Simulation summary

According to DFT (PBEsol), Au6 Bi1 Sb3 Sn2 (Amm2) has a cell volume per atom of 23.0 Å3/atom. According to PET-OMat-S (machine-learned potential), the Ba2 La1 Rh1 (100) surface (P4/nmm) (8.2 Å thick) has a surface energy of 0.42 J/m^2. At the r2SCAN meta-GGA level, a neutral Sb vacancy (VSb) (site 2 of 5) in Ga6 P1 Sb5 (Pm) (simulation box of 24 atoms) shows an average displacement of first-nearest-neighbor atoms away from the defect site of -0.130 angstrom and a maximum displacement of a host atom from its unrelaxed position of 0.658 angstrom. At the BLYP level, a Li dopant on an Ir site (Li_Ir) in A15 V₃Ir (Pm3̄n) (1-in-8 replacement) shows a DOS near EF (about ±0.4 eV) of 0.901 states/eV per atom. At the optB88-vdW level, neutral O in an interstitial position (Oᵢ) in Au1 Ga4 La2 Rh3 (P4̄m2) (relative to the pure elements, supercell of 30 atoms) (remark: doubtful: it includes the strain energy of another functional's geometry) shows an E_f of -3.18 eV. According to DFT (PBEsol), Ru substituting for V (site 1 of 3) in V5S8 (C2/m) (1 in 10) has an a of 11.14 angstrom, a lattice constant b of 6.518 angstrom, a lattice parameter c of 7.710 angstrom, a mean dopant-site bond length (CN = 6) of 2.356 angstrom and a relative variation of the volume per atom of -0.692 %. At the DFT (PBEsol) level, a Co dopant on a Ni site (CoNi) (next to 4 Fe, 4 Ni and 4 Pt) in Fe3 Ni3 Pd2 Pt2 (P4mm) (16.7% Co-doped) shows an a of 2.656 angstrom, a lattice parameter c of 17.88 angstrom, a mean dopant-site bond length (CN = 12) of 2.577 angstrom and a relative variation of the volume per atom of 0.078 %. At the DFT (PBEsol) level, Hf1 Rh3 Ta2 Zn6 (Cmm2) shows a formation energy per atom of -0.30 eV per atom. At the DFT (PBEsol) level, the La1 Sc5 Zn4 (101) surface (P4/mmm) (6.5 Å thick) shows a DOS near EF (about ±0.2 eV) of 1.258 states/eV per atom. At the rMS-RPBEl level, a neutral Sr-on-Ca antisite (next to 4 Au, 8 Ca and 1 Sr) in SrCa2Au (P4mm) (32-atom cell, from the pure elements) (remark: doubtful: it includes the strain energy of another functional's geometry) shows an E_f of 0.28 eV. At the PET-OMAD-S (machine-learned potential) level, Ca2 In1 Pd2 (C2/c) shows a formation energy per atom of -0.71 eV per atom. According to r²SCAN+D3(BJ)-ATM, a sheet of Sn2Se3Te (Pmn21) (1 layer) (remark: doubtful) has an electron affinity (EA) of 5.24 eV. At the BLYP level, a C dopant on a N site (CN) (site 3 of 8) in Hf1 N8 Ti5 Zr2 (R3m) (12.5% C-doped) shows a DOS near EF (about ±0.4 eV) of 0.391 states/eV per atom. According to r2SCAN meta-GGA, a N dopant on a B site (NB) in alpha-MoB₂ (P6/mmm) (1-in-16 replacement) has an a of 3.007 angstrom, a lattice parameter c of 3.428 angstrom, a mean dopant-site bond length (CN = 3) of 1.651 angstrom and a relative variation of the volume per atom of 2.472 %. According to rVV10, F6 Mo1 Zn1 (C2/m) has a cell volume per atom of 13.3 Å3/atom. At the r2SCAN meta-GGA level, the S2 Zr5 (001) surface (C2/c) (15.9 Å thick) shows a mean distance to the closest neighbouring atom of 2.606 angstrom, a film thickness (nucleus to nucleus) of 14.86 angstrom and a minimum atomic pair distance r_min of 2.554 angstrom. At the HSE06 hybrid DFT level, B2 N1 P1 (Amm2) shows a calculated E_gap of 0.98 eV. At the r²SCAN+rVV10 level, Ir3 La2 Mn1 (R3̄m) shows a DOS near EF (about ±0.4 eV) of 0.643 states/eV per atom, a spin polarisation near the Fermi level of -6.43 % and a largest atomic spin magnetic moment of 3.704 μB. At the SevenNet-l3i5 (machine-learned potential) level, a neutral Cu vacancy (5-fold site) in Ba2MgCu3As4 (P-4m2) (30-atom cell, from the pure elements) shows an E_f of 0.38 eV. At the r2SCAN meta-GGA level, Ca1 I4 Li2 (C2/m) shows a calculated Eg (direct) of 4.478 eV. At the DFT (PBEsol) level, a neutral Cs vacancy (VCs) in C1 Cs1 O3 (R3̄c) (simulation box of 40 atoms) (remark: doubtful: the moment doesn't fit the electron count, so bands are partly filled on this k-mesh) shows a total spin moment ms of the cell of 3.284 μB and a largest atomic spin magnetic moment of 0.212 μB. At the r2SCAN meta-GGA level, the Al1 Ge1 Sc1 (100) surface (P4/nmm) (7.7 Å thick) shows a DOS near EF (about ±0.2 eV) of 0.567 states/eV per atom. According to DFT (PBEsol), the (110) surface of BaAgAlH6 (F-43m) (8.1 Å film) has a film thickness (nucleus to nucleus) of 7.904 angstrom and a minimum atomic pair distance r_min of 1.653 angstrom. At the HSE12s level, Na substituting for Ta in TaGe2 (P6222) (16.7% Na) shows a DOS near EF (about ±0.4 eV) of 0.276 states/eV per atom. According to PET-OMat-S (machine-learned potential), Al1 Co2 Ge2 Si1 (P4̄m2) has an excess enthalpy over a mechanical mixture of P4/nmm CoSiGe and P4/nmm CoAlGe of -8.888 meV/atom. According to PET-OMat-S (machine-learned potential), Sb substituting for Te (site 4 of 5) in Hg5ZnSeTe5 (P1) (1 in 15) has a substitutional energy of 0.88 eV. According to SevenNet-l3i5 (machine-learned potential), Mg1 Sn1 Yb1 (P6̄2m) has a formation energy per atom of -0.55 eV per atom. At the TM level, the Pb3 Yb1 (111) surface (Pm3̄m) (5.6 Å thick) (remark: doubtful) shows a DOS near EF (about ±0.2 eV) of 0.590 states/eV per atom. At the r2SCAN meta-GGA level, a Sc dopant on a Zr site (ScZr) in C15 ZrMo₂ (Fd3̄m) (1-in-8 replacement) shows a substitutional energy of 0.41 eV. At the DFT (PBEsol) level, the S1 Se1 Tl1 Y1 (112̄0) surface (P6₃mc) (4.0 Å thick) shows a surface energy of 0.51 J/m^2. At the DFT (PBEsol) level, Ag substituting for Zn (site 1 of 2) in Mg3Cd2Zn2O7 (Cm) (1 in 6) shows a total spin moment ms of the cell of 1 μB and a largest atomic spin magnetic moment of 0.287 μB. According to DFT-LDA, a neutral O interstitial in In6GaPAs6 (R3m) (42-atom cell, from the pure elements) (remark: doubtful: it includes the strain energy of another functional's geometry) has an E_f of -1.09 eV.